First-principles data

r²SCAN run on Mg2CdZnSe4 in No. 8, -0.8% biaxial strain in the (001) plane finished: E_strain = 0.746 meV atom⁻¹, ⟨σ_∥⟩ (tension positive) = -0.579 GPa
PET-MAD-S 1.6 (machine-learned potential) run on GaAlN2 in No. 129, +1.5% shear strain between [110] and [001] finished: E_strain = 1.603 meV atom⁻¹, σ_shear = 3.855 GPa
optB86b-vdW run on TeSe2 in No. 12, +1% uniaxial strain along [001] (remark: doubtful: it relaxed to a cell whose proportions differ from the given one's by over 8%) finished: E_strain = 0.448 meV atom⁻¹, uniaxial tensile stress (negative in compression) = 0.533 GPa
vdW-DF run on Ca4Si2Se7S in No. 6, -0.8% biaxial strain in the (100) plane finished: E_strain = 0.640 meV atom⁻¹, ⟨σ_∥⟩ (tension positive) = -0.485 GPa
PET-OMAD-S (machine-learned potential) run on AlSiP in No. 156, -4.5% uniaxial strain along [0001] finished: E_strain = 18.38 meV atom⁻¹, uniaxial tensile stress (negative in compression) = -6.352 GPa
GFN1-xTB (tight binding) run on InGa3N4 in No. 38, -1% biaxial strain in the (001) plane finished: E_strain = 1.082 meV atom⁻¹, ⟨σ_∥⟩ (tension positive) = -1.301 GPa
r²SCAN run on ζ′-Au5Sn, -0.75% uniaxial strain along [0001] (remark: doubtful: the k-mesh, or the interpolation on it, may be too coarse) finished: E_strain = 0.259 meV atom⁻¹, uniaxial tensile stress (negative in compression) = -0.688 GPa
PET-OMAD-S (machine-learned potential) run on TiSi4TaC6 in No. 156, -1.2% biaxial strain in the (10-10) plane finished: E_strain = 4.396 meV atom⁻¹, ⟨σ_∥⟩ (tension positive) = -5.292 GPa
r2SCAN+D3(BJ)-ATM run on InGaB2N4 in Amm2, +3.6% uniaxial strain along [010], other dimensions held finished: E_strain = 12.72 meV atom⁻¹, uniaxial tensile stress (negative in compression) = 11.46 GPa
PET-MAD-S 1.6 (machine-learned potential) run on tungsten, +0.75% uniaxial strain along [110] finished: E_strain = 0.790 meV atom⁻¹, uniaxial tensile stress (negative in compression) = 2.229 GPa
GGA-PBEsol run on CaMg2Sb2 in No. 164, +2% biaxial strain in the (0001) plane finished: E_strain = 6.370 meV atom⁻¹, ⟨σ_∥⟩ (tension positive) = 1.795 GPa
r2SCAN+SOC run on layered hexagonal MgMoN2, +1% uniaxial strain along [0001] finished: E_strain = 1.585 meV atom⁻¹, uniaxial tensile stress (negative in compression) = 5.246 GPa
PET-MAD-S 1.6 (machine-learned potential) run on Ga2Al3N5 in No. 139, +1.2% shear strain between [110] and [001] finished: E_strain = 1.062 meV atom⁻¹, σ_shear = 3.221 GPa
GGA-PBEsol run on quicklime, -3% biaxial strain in the (111) plane, other dimensions held finished: E_strain = 24.14 meV atom⁻¹, ⟨σ_∥⟩ (tension positive) = -9.669 GPa
r²SCAN run on cubic boron arsenide, +1.12% shear strain between [110] and [001] finished: E_strain = 0.845 meV atom⁻¹, σ_shear = 1.763 GPa
GGA-PBEsol run on K2NiF4-type barium orthostannate, +4.5% uniaxial strain along [100] finished: E_strain = 14.23 meV atom⁻¹, uniaxial tensile stress (negative in compression) = 6.108 GPa